Calculated properties

La3Pd2CuAl3 (space group P-62m), (10-10)-oriented surface, 18.8 Å film / HSE06 / work function Φ: 2.44 eV